The initial uptake of HfCl4 after the inhibitor acetic acid (100 Pa; a full layer wherever it stays) on clean Mo(110) vs. amorphous SiO₂ with 4.1 OH/nm² (precursor at 10 Pa) was studied in transition-state theory on rev-vdW-DF2//r²SCAN+rVV10 (no better than guessing on published processes) (remark: this method missed its lab check on sticking probabilities; first steps on ideal surfaces, not a film's selectivity; one patch of a glass that a learned potential made; the slab has a lower form; this approach missed its lab check on selectivity; uptake on SiO2 may be too low), where its log10 of the uptake rate ratio of Mo(110) to SiO₂ at 150 °C equals 5.4.